Simulation summary

With r²SCAN, we obtain for a neutral Al vacancy (V_Al) in AlCo4Fe3 [No. 123] (Al-rich growth conditions) (remark: ends as Co on Al's site beside a vacancy of Co) a formation enthalpy of 3.36 eV. With r²SCAN, we obtain for a neutral Al vacancy (V_Al) in AlZnON [No. 26] (Al-rich growth conditions) a formation enthalpy of 9.63 eV. With r²SCAN, we obtain for a neutral Sr vacancy (V_Sr) in IrSr3LiO6 [No. 15] (4e (0, 0.39, 0.25), Sr-rich environment) a formation enthalpy of 6.21 eV. With r²SCAN, we obtain for a neutral Ge vacancy (V_Ge) in La3Li4Ge4 [No. 71] (Ge-rich chemical potentials, position 4i, (x, y, z) = (0, 0, 0.21)) a formation enthalpy of 1.91 eV.